Computed values

In3GaP3Sb (Amm2), (010) surface, 12.5 Å film / HSE06 / ionization potential (IP) 4.82 eV
Rb2SrSe2O8 (R-3m) / AM05 / computed VBM–CBM gap 3.98 eV
Hf1 Pd1 Ta1 Ti1 (P4mm, tetragonal), (110) surface plane, slab thickness = 9.1 Å / LDA / workfunction 3.88 eV
NbPt12Zn3 (P4/mmm), Ag substituting for Pt (site 1 of 5), 1 in 24 / PET-MAD-S 1.6 (machine-learned potential) / substitution energy 1.60 eV
Nb2Co (I4/mcm), (101) surface, 9.6 Å film / r²SCAN / surface formation energy 2.73 J m-2
Cr1 Mn3 V4 (P4/mmm, tetragonal), Mo incorporated on the Cr sublattice, 1 out of 4 / BEEF-vdW (remark: doubtful: it includes the strain energy of another functional's geometry) / substitution energy 0.36 eV
La6 Ru2 Zn1 (C2/m, monoclinic) / MACE-MPA-0 (machine-learned potential) (remark: without LO-TO splitting) / highest phonon wavenumber at q = 0 (without LO–TO splitting) 145 1/cm
Al1 Cr1 Se3 (Cmc2_1, orthorhombic) / SevenNet-l3i5 (machine-learned potential) (remark: doubtful: it includes the strain energy of another functional's geometry) / formation energy per atom -0.70 eV/atom